Crystal  System  Theory  Remark  Result
SiOCH model surface of methylated a-SiO2 (2.8 Si-CH3/nm², 1.4 OH/nm²)  reaction O-H* + AlHMe2 → O-AlMe2* + H2 (AlHMe2 = hydridodimethylaluminium), 1.45 nm² surface unit cell  optB88-vdW//r2SCAN+rVV10  r2SCAN+rVV10 missed its lab check on barriers; one patch of a glass that a learned potential made; the slab may have a lower form  activation barrier (from the adsorbed state) 0.37 eV; transition-state energy (relative to the separated reactants) -0.78 eV
Cl-terminated Si(100)-(2×1) (one Cl per dimer atom)  etch step (*Si)2(*SiCl)SiCl + HCl(g) → (*Si)2SiCl2 + *SiHCl (HCl breaking the Si-Si dimer bond; doped with P; P in place of a subsurface Si, two bonds from the site), 1.18 nm² supercell  RPBE//r2SCAN+rVV10  r2SCAN+rVV10 missed its lab check on barriers; a state is metallic, and so sensitive to the k-mesh; for very heavy doping, and the dopant's effect is uncertain by about 0.1 eV  activation barrier (from the adsorbed state) 2.24 eV; transition-state energy (relative to the separated reactants) 2.27 eV; reverse barrier 1.39 eV; overall barrier (largest rise from any state to a later one) 2.27 eV